| formula | space group | case | method | remark | result |
|---|---|---|---|---|---|
| monoclinic hafnium oxide | - | tantalum substituting for hafnium next to tin substituting for hafnium, spin-polarized, total moment 0 μB at charge state +1 and 1 μB at charge state 0, not the lowest-energy structure but a metastable one at charge state 0 | DFT-r2SCAN | one charge is never the lowest (negative U); the host also self-traps holes; such barriers missed their lab check, and real ones can be far lower | classical capture barrier from the configuration-coordinate curves (hole capture at charge 0) 1.56 eV; Marcus capture barrier (hole capture at charge 0) 2.18 eV |
| gallium nitride | - | cadmium substituting for gallium next to calcium substituting for gallium, spin-polarized, total moment 1 μB at charge state -1 and 0 μB at charge state -2, not the lowest-energy structure but a metastable one at charge state -2 | HISS | the pair isn't bound at some charges; such barriers missed their lab check, and real ones can be far lower | classical capture barrier from the configuration-coordinate curves (electron capture at charge -1) 1.02 eV; Marcus capture barrier (electron capture at charge -1) 1.10 eV; Marcus capture barrier (hole capture at charge -2) 0.44 eV |
| 4H-silicon carbide | P63mc | nitrogen interstitial next to nitrogen substituting for carbon, C_k site, net magnetic moment 0 μB when the charge is +2 and 1 μB when it is +1 | DD-r2SCAN | the pair isn't bound at some charges; such barriers missed their lab check, and real ones can be far lower | classical capture barrier from the configuration-coordinate curves (hole capture at charge +1) 0.00 eV; Marcus capture barrier (hole capture at charge +1) 0.00 eV |
| silicon | - | substitutional cadmium atom, total magnetic moment 1 μB for q = -1 and 0 μB for q = -2 | HISS | from an extrapolated curve; such barriers missed their lab check, and real ones can be far lower | classical capture barrier from the configuration-coordinate curves (hole capture at charge -2) 1.77 eV |
| aluminum nitride | - | aluminum vacancy next to calcium substituting for aluminum, total magnetic moment 2 μB for q = +2 and 1 μB for q = +1 | DFT-r2SCAN | the same atoms are lower as another defect; such barriers missed their lab check, and real ones can be far lower | classical capture barrier from the configuration-coordinate curves (hole capture at charge +1) 0.08 eV; Marcus capture barrier (hole capture at charge +1) 0.08 eV |
| alpha-alumina | - | hydrogen interstitial next to carbon substituting for oxygen, total magnetic moment 0 μB for q = +1 and 1 μB for q = 0 | DFT-r2SCAN | a lower electronic state was found; one vibration describes it poorly; such barriers missed their lab check, and real ones can be far lower | classical capture barrier from the configuration-coordinate curves (hole capture at charge 0) 0.00 eV |
| baddeleyite (zirconia) | - | arsenic substituting for oxygen, at the O site with 3 Zr neighbors (average distance 2.09 Å), spin moment 0 μB in the +5 charge state and 1 μB in the +4 charge state, with the +4 charge state in a metastable structure | DD-r2SCAN | it has rearranged away from the named sites; one charge is never the lowest (negative U); the host also self-traps holes; such barriers missed their lab check, and real ones can be far lower | classical capture barrier from the configuration-coordinate curves (hole capture at charge +4) 1.16 eV; Marcus capture barrier (hole capture at charge +4) 1.32 eV |